First-principles data

HSE06 + Boltzmann transport with a constant mean free path run on Ga2Ni6Y3 (Im-3m), crystal structure from r2SCAN (remark: the same calculation in r2SCAN missed its lab check) finished: ordinary Hall effect (OHE) coefficient at 295 K (weak field, negative for electrons) = 0.143 ×10⁻¹⁰ m³/C
r2SCAN on rescaled PBEsol geometries run on CoAl (Pm-3m), free-standing 0.8 nm thick (110) film, 4 atomic layers, with 8.9 O atoms/nm² adsorbed in an ordered layer on the top face finished: DOS at EF per conductor atom = 0.668 states/(eV atom)
scalar-relativistic LDA run on F–Y pair (neutral atoms, isolated), energy: CM frame, scattering: classical, potential: repulsive part, state: lowest found (remark: not checked against measurements) finished: σMT(E = 100 eV) = 2.70 Å², σMT(E = 300 eV) = 1.66 Å², σMT(E = 1000 eV) = 0.830 Å², σMT(E = 3000 eV) = 0.373 Å²
B2GP-PLYP-D3(BJ)//ωB97X-D3(BJ) run on gaseous CoI2, name: cobalt diiodide (remark: not checked against measurements; a ground state's spin is unsure) finished: IE_ad = 9.00 eV
PBE0-D3(BJ)//ωB97X-D3(BJ) run on electron-impact ion-pair formation from gas-phase CrOF3 giving CrOF2⁺ and F⁻ (remark: not checked against measurements; the double hybrid and the other functionals disagree) finished: reaction threshold energy from thermochemistry at 0 K = 11.49 eV
HISS run on F_O defect in a-In-Ga-Zn-O with a cation ratio of In:Ga:Zn = 5:1:6, former O site (4 × In, originally 1.99, 2.19, 2.20, 2.24 Å), EF at CB edge, vs. 1/2 F2 and 1/2 O2 (remark: a learned potential made the glass; not checked against measurements; one site in one model) finished: formation energy in charge state +1 = -0.43 eV, formation energy in charge state -1 = 0.07 eV
HSE06 on r2SCAN geometries run on InGaZnO4 in the amorphous state, O atom (bonded to 3 In; to 3 In and 1 Zn without the defect; 3.64 Å from the defect) at an O vacancy (charge +2; the missing O was bonded to 2 In and 1 Zn; nearest metals In at 2.0 Å, In at 2.1 Å, Zn at 2.8 Å, Zn at 3.5 Å and Ga at 3.6 Å) (remark: such values missed their lab check; a learned potential made the glass; includes a lasting rearrangement of the glass) finished: ¹⁷O quadrupolar coupling constant C_Q = 2.47 MHz
r2SCAN+rVV10 on rev-vdW-DF2 geometries run on one Pb atom on a substrate-free 1H-TaS2 single layer with an isolated S vacancy in the upper atomic plane of S (remark: not checked against measurements; noisy, as this method makes the sheet falsely magnetic) finished: top-to-bottom penetration barrier (Eb) from the as-landed adsorbed state = 6.05 eV, Ea for penetration of the sheet from below, from the landing site = 5.58 eV
LAK on r2SCAN geometries run on amorphous InGaZnO_x (In/Ga/Zn molar ratio 3/1/1), In atom (neighbours O at 2.09, 2.13, 2.17, 2.18, 2.21 and 2.55 Å; nearest metal In at 3.13 Å; 5.32 Å from the defect) at an O vacancy (charge +1; the missing O was bonded to 4 In; nearest metals In at 2.1 Å, In at 2.2 Å, In at 2.5 Å, In at 2.6 Å and In at 3.6 Å) (remark: a learned potential made the glass; the structure isn't a minimum in HSE06; this form is never the stable one in HSE06) finished: s-like net spin within the atom's PAW radius = 0.002 electrons, atomic p spin population (PAW sphere) = 0.001 electrons, d component of the site-projected spin magnetisation (PAW sphere) = 0.000 electrons
ωB97M-V//PBE0-D3(BJ) run on the gas-phase reaction SiF2(OH)2 → SiF2(OH) + OH (remark: not checked against measurements) finished: bond dissociation enthalpy at 298 K = 579.8 kJ/mol, G(products) − G(reactants) at 298 K and 1 bar = 532 kJ/mol, G(products) − G(reactants) at 500 K and 1 bar = 499 kJ/mol, G(products) − G(reactants) at 700 K and 1 bar = 467 kJ/mol
rev-vdW-DF2 run on splitting of cyclo[C(CH2)CCHCHCH] into cyclo[C(CH)CCHCHCH] and atomic hydrogen on silicon-terminated PtSi(011) (all species adsorbed, axes b < a < c) finished: carbon-hydrogen distance in the activated complex (bond being broken) = 1.53 angstrom, absolute value of the transition-state imaginary frequency, frozen slab = 1119 cm⁻¹, total net Bader charge of the adsorbed species in the TS geometry = -1.46 e, ZPE correction to the forward barrier = -0.17 eV
DD-r2SCAN run on beta-Si3N4, As_N, N site surrounded by 3 Si atoms averaging 1.73 Å away, m_tot(q = +1) = 1 μB, m_tot(q = 0) = 0 μB, q = 0 not in its ground-state configuration (remark: one charge is never the lowest (negative U)) finished: transition level ε(+/0) measured from the VBM = 2.92 eV, transition level ε(+/0) measured down from the CBM = 4.03 eV
harmonic transition-state theory on optB88-vdW//rev-vdW-DF2 run on CH2OH* dissociation into CH2* + OH* on the nitrogen-terminated (10-11) surface of ε-TaN (remark: the same calculation in rev-vdW-DF2 missed its lab check on barriers) finished: base-10 logarithm of the forward reaction rate constant in s⁻¹ at 200 °C = 9.9, base-10 logarithm of the forward reaction rate constant in s⁻¹ at 300 °C = 10.5, base-10 logarithm of the forward reaction rate constant in s⁻¹ at 400 °C = 10.9, log10 of the backward rate constant in site⁻¹ s⁻¹ at 300 °C and unit coverages = -9.4
RPBE ΔSCF on r2SCAN+rVV10 geometries run on Mo(110), with half a layer of O in threefold hollows (2×1), surface Mo atom (bonded to 2 O and 10 Mo, and to C of the adsorbate; 1.1 Å below the adsorbate-free surface's top heavy atom; one of 2 alike) beside intact adsorbed tricarbonyl(2,3-dimethylbutadiene)ruthenium, coverage 0.89 per nm² (remark: its lab check passed, but had no case like this; at best metastable, as a reacted form is lower) finished: binding energy Eb of the molybdenum 3d5/2 level with respect to the Fermi energy after calibration to one experimental line = 228.13 eV, Mo 3d5/2 binding energy shift relative to the substrate peak = 0.24 eV
rev-vdW-DF2 run on CH3O adsorbate on the Co/Si-terminated CoSi(100) facet (remark: this method missed its lab check) finished: formation energy (gas-phase references: CH4, H2O, H2) = 0.12 eV
r2SCAN ΔSCF on r2SCAN+rVV10 geometries run on (0001) surface of ruthenium with every fcc hollow occupied by one hydrogen atom, C atom (bonded to H and 2 N; C-N 1.32 to 1.34 Å) of intact adsorbed 1,2,4-triazole, adsorption density 0.99 nm⁻² (remark: not checked against measurements; a charge-transfer final state, so the main line may lie higher) finished: core-level C 1s binding-energy shift (relative to C bonded to H and 2 N in gaseous triazole, 1.32 and 1.34 Å from its heavy neighbours, after adding the adsorbate-free surface's work function) = -1.36 eV, final-state (screening) part of the C 1s shift (relative to C bonded to H and 2 N in gaseous triazole, 1.32 and 1.34 Å from its heavy neighbours, after adding the adsorbate-free surface's work function) = -2.50 eV